Calculated properties

Crystal, Space group, Case, Functional, Result, experiment
Hf5S3Se5Te2, P3m1, "P substituting for Se (site 2 of 5), 1 in 15", r²SCAN+D3(BJ), lattice parameter a 3.740 Å; c 31.27 Å; average distance from the impurity site to the 3 nearest atoms 2.496 Å; relative change in volume per atom -0.454 %, -
MgLa3Al, -, "(001) film, about 11 Å thick ({110} on the underlying tetragonal axes)", PBEsol, lattice parameter a 5.447 Å; unit-cell edge length b 19.55 Å; avg. NN distance rNN 3.219 Å; thickness between the outermost atoms 8.834 Å, -
argutite (GeO2), -, -, r²SCAN, lattice parameter a 4.411 Å; c 2.870 Å, "a = 4.395, c = 2.859 Å (rutile)"
AsIn3Sb2, No. 1, -, PBEsol, lattice parameter a 4.320 Å; unit-cell edge length b 4.321 Å; c 8.468 Å, -